Task: estimate the LAK on r2SCAN geometries result for an O atom (bonded to 1 In and 3 Zn; 3.65 Å from the defect) at an O vacancy (charge +2; the missing O was bonded to 1 In, 2 Ga and 1 Zn; nearest metals In at 2.2 Å, Zn at 2.4 Å, Ga at 2.5 Å, Ga at 2.8 Å and In at 3.1 Å) in melt-quenched amorphous InGaZnO₄ (quench rate 3 K/ps) (remark: such values missed their lab check; a learned potential made the glass).
Answer: ¹⁷O quadrupole coupling constant (C_Q) -1.53 MHz